Simulation summary

ωB97M-V without VV10//ωB97X-D3(BJ) predicts that gaseous PO2Br (name: bromodioxophosphorus) has a μ_tot of 2.55 D.

RPBE on r2SCAN geometries predicts that dissolved W in TiSi2 (Fddd) (rich limits set by the pure elements or spontaneous vacancies, ignoring other compounds) (remark: not checked against measurements) has an activation energy for interstitial diffusion at equilibrium under Ti-rich conditions, referenced to the most stable site of 3.83 eV and an activation energy for interstitial diffusion at equilibrium under Si-rich conditions, referenced to the most stable site of 5.38 eV.

HSE06-D3(BJ)//r2SCAN+rVV10 predicts that the ligand transfer F* + Hhfac → hfac* + HF, which hands hfac to a top Hf atom (originally bonded to 6 F) on HfF4(100) (1.52 nm² cell) (remark: not checked against measurements) has an adsorption energy before reaction (negative if bound) of -1.25 eV, a reaction energy at infinite separation of both reactants and products of -0.62 eV, a ΔE_rxn (separated reactants → adsorbed products, before desorption) of -0.99 eV and a desorption energy (E_des) of the gas-phase product of 0.37 eV.

LDA predicts that an α-In2Se3-type monolayer of Ga2Se3 (in a form with sixfold metals and the middle anion moved along a lattice vector, on the polar form's lattice) (remark: not checked against measurements; the gap closes away from the polar form, so it's sensitive to the k-mesh) has a total energy referenced to the polar state of 92.08 meV per 5-atom cell.

TASK on r2SCAN geometries gives InGaZnO₄ (R3m) doped with hydrogen to 7.7×10²⁰ atoms/cm³ (1.56% of the oxygen sites) (crystal with Ga and Zn in separate layers, periodic array of neutral dopants, site beside 1 Ga and 3 Zn, at the undoped r2SCAN lattice, no spin-orbit coupling) (remark: the same calculation in HSE06 missed its lab check) a calculated change in Eg with doping (host-like valence edge to host-like conduction edge) of 0.103 eV.

HSE06 on r2SCAN+rVV10 geometries gives Hf₀.₅Zr₀.₅O₂ in the polar orthorhombic Pca2_1 structure with Ga replacing 6.25% and Sc replacing 6.25% of the cations, charge-balanced by vacancies on 3.12% of the O sites (zero stress, single Hf₁₄Zr₁₄Ga₂Sc₂O₆₂ SQS, lowest-energy unconstrained switching path found, 32 f.u. reversed) (remark: not checked against measurements; a more distorted form of the stress-free polar phase is lower) an activation barrier for ferroelectric switching of 32.4 meV per formula unit.

ωB97M-V//ωB97X-D3(BJ) gives the gas-phase protolysis Pt(MeCp)(CH3)3 + HCOOH → Pt(HCOO)(MeCp)(CH3)2 + CH4 (remark: this method missed its lab check on activation energies) an enthalpy of the singlet transition state for step 1 of 2 relative to the separated reactants at 298 K of 139.9 kJ mol⁻¹.

rev-vdW-DF2 predicts that CH3CH2C(O)CHCHC adsorbed on Rh(211) has a Bader charge on the adsorbate (net) of -0.71 e, a Δφ on adsorption at 1.07 nm² per adsorbate of -0.48 eV and a highest unscaled harmonic adsorbate frequency ω_max of 3068 cm⁻¹.

ωB97M-V//r2SCAN+rVV10 predicts that XeF₂/α-quartz SiO₂(0001) (bare, Si–O–Si-terminated) (0.70 intact molecules per nm²) (remark: not checked against measurements) has an E_ads (negative for stable adsorption) of -0.35 eV.

harmonic transition-state theory on RPBE//rev-vdW-DF2 gives SiCl₄_ad → SiCl₃_ad + Cl_ad on δ-Ni₂Si (100) (Ni-terminated, axes b < a < c) (remark: the saddle is mainly another motion than the bond's breaking) a log10 of the rate constant of the forward reaction in s⁻¹ at 200 °C of 7.3, a log10 of the rate constant of the forward reaction in s⁻¹ at 300 °C of 8.2, a log10 of the rate constant of the forward reaction in s⁻¹ at 400 °C of 8.8, a log10 of the backward rate constant in site⁻¹ s⁻¹ at 300 °C and unit coverages of -1.0 and a log₁₀ of the surface reaction probability per collision from the gas phase at 300 °C of -9.3.

HSE06-D3(BJ)//r2SCAN+rVV10 gives the reaction N-AlMe(OiPr)* + H → N-AlMe(OCMe2)* + H2 (hydrogen abstraction by a radical; following N-H* + AlMe2(OiPr) → N-AlMe(OiPr)* + CH4; the grafted Al is bonded to one N and one NH2 of the surface) on AlN(10-10), with one NH2 on each top Al and one H on each top N (0.93 nm² cell) (remark: not checked against measurements; no saddle was found) an Ea,overall incl. desorption (largest energy increase from any state to a later one) of 0.08 eV.

LDA predicts that wurtzite Al0.75Sc0.25N with Zn on 8.33% of the cation sites and Si on 8.33% of the cation sites (stress-free, one quasi-random Al28Sc12Si4Zn4N48 cell, lowest unconstrained path found for polarization reversal in 48 formula units) (remark: not checked against measurements) has an activation barrier for ferroelectric switching of 66.6 meV per formula unit.